Simulation summary

## SrCo3O4 (P4/mmm)
MACE-MPA-0 (machine-learned potential) results
elastic constant C44: 23.99 GPa
Poisson's ratio (Hill average): 0.271
longitudinal speed of sound in a polycrystal: 4.908 km/s
transverse speed of sound in a polycrystal: 2.749 km/s
elastic Debye temperature: 373.9 K

## Ni<sub>9</sub>Fe<sub>2</sub>Ge (P4/mmm)
MACE-MPA-0 (machine-learned potential) results
elastic constant C44: 121.7 GPa
Poisson's ratio (Hill average): 0.301
longitudinal speed of sound in a polycrystal: 6.105 km/s
transverse speed of sound in a polycrystal: 3.259 km/s
elastic Debye temperature: 483.7 K

## Sn<sub>4</sub>In<sub>2</sub>CuAu (P3m1)
PET-MAD-S 1.6 (machine-learned potential) results
elastic constant C44: 11.92 GPa
Poisson's ratio (Hill average): 0.385
longitudinal speed of sound in a polycrystal: 3.131 km/s
transverse speed of sound in a polycrystal: 1.356 km/s
elastic Debye temperature: 156.8 K

## Al<sub>2</sub>CuRh<sub>3</sub> (P3m1)
MACE-MPA-0 (machine-learned potential) results
elastic constant C44: 62.98 GPa
Poisson's ratio (Hill average): 0.311
longitudinal speed of sound in a polycrystal: 5.420 km/s
transverse speed of sound in a polycrystal: 2.841 km/s
elastic Debye temperature: 393.4 K

## Ag3Cu4 (I4/mmm)
EAM (force field) results
remark: doubtful: it relaxed to a cell whose proportions differ from the given one's by over 8%
elastic constant C44: 61.10 GPa
Poisson's ratio (Hill average): 0.373
longitudinal speed of sound in a polycrystal: 4.226 km/s
transverse speed of sound in a polycrystal: 1.899 km/s
elastic Debye temperature: 264.4 K

## Ba4AgAu2Bi (R-3m)
PET-OMat-S (machine-learned potential) results
elastic constant C44: 12.30 GPa
Poisson's ratio (Hill average): 0.321
longitudinal speed of sound in a polycrystal: 2.244 km/s
transverse speed of sound in a polycrystal: 1.153 km/s
elastic Debye temperature: 116.2 K

## Pb<sub>2</sub>Ru<sub>2</sub>LaSr (P4mm)
hybrid DFT (HSE06) results
elastic constant C44: 14.01 GPa
Poisson's ratio (Hill average): 0.284
longitudinal speed of sound in a polycrystal: 3.241 km/s
transverse speed of sound in a polycrystal: 1.781 km/s
elastic Debye temperature: 198.3 K

## CdHgSeTe (P-4m2)
Stillinger-Weber (force field) results
elastic constant C44: 23.69 GPa
Poisson's ratio (Hill average): 0.314
longitudinal speed of sound in a polycrystal: 3.238 km/s
transverse speed of sound in a polycrystal: 1.685 km/s
elastic Debye temperature: 179.1 K

## Zn<sub>4</sub>BeSe<sub>4</sub>Te (R3m)
MACE-MPA-0+D3(BJ) (machine-learned potential) results
elastic constant C44: 23.58 GPa
Poisson's ratio (Hill average): 0.309
longitudinal speed of sound in a polycrystal: 4.454 km/s
transverse speed of sound in a polycrystal: 2.340 km/s
elastic Debye temperature: 275.3 K

## W4C3 (R-3m), on the lattice of V4C3
MACE-MPA-0 (machine-learned potential) results
elastic constant C44: 338.6 GPa
Poisson's ratio (Hill average): 0.337
longitudinal speed of sound in a polycrystal: 7.631 km/s
transverse speed of sound in a polycrystal: 3.780 km/s
elastic Debye temperature: 589.9 K

## HfZr7C4N (R3m)
MACE-MPA-0 (machine-learned potential) results
elastic constant C44: 80.63 GPa
Poisson's ratio (Hill average): 0.253
longitudinal speed of sound in a polycrystal: 6.250 km/s
transverse speed of sound in a polycrystal: 3.592 km/s
elastic Debye temperature: 474.8 K

## MgTe (R-3m)
PET-OMAD-S+D3(BJ) (machine-learned potential) results
elastic constant C44: 11.78 GPa
Poisson's ratio (Hill average): 0.309

## Al5As4Sb (I-4)
PET-MAD-S 1.6 (machine-learned potential) results
elastic constant C44: 49.08 GPa
Poisson's ratio (Hill average): 0.252
Vickers hardness (empirical estimate): 5.651 GPa
longitudinal speed of sound in a polycrystal: 5.431 km/s
transverse speed of sound in a polycrystal: 3.127 km/s
elastic Debye temperature: 357.7 K

## SnGeS<sub>2</sub> (P4/mmm)
DFT (r2SCAN) results
elastic constant C44: 22.56 GPa
Poisson's ratio (Hill average): 0.258
longitudinal speed of sound in a polycrystal: 4.766 km/s
transverse speed of sound in a polycrystal: 2.722 km/s
elastic Debye temperature: 320.7 K

## In<sub>3</sub>Ir<sub>2</sub>Co (P-3m1)
PET-OMat-S (machine-learned potential) results
elastic constant C44: 31.80 GPa
Poisson's ratio (Hill average): 0.391
longitudinal speed of sound in a polycrystal: 3.914 km/s
transverse speed of sound in a polycrystal: 1.658 km/s
elastic Debye temperature: 218.2 K

## PbHg3S4 (P-43m)
hybrid DFT (HSE06) results
elastic constant C44: 7.46 GPa
Poisson's ratio (Hill average): 0.431
longitudinal speed of sound in a polycrystal: 2.999 km/s
transverse speed of sound in a polycrystal: 1.042 km/s
elastic Debye temperature: 115.9 K